Computed values

compound & system & theory & remark & nearest-neighbour distance from La [Å] \\
\hline
lanthanum interstitial in amorphous CaMgSi$_{2}$O$_{6}$ & q = +2, average of the lowest-energy sites of the cells & r²SCAN & this method missed its lab check; a learned potential made the glass; charge or spin leaves the guest in some cells & 2.28 \\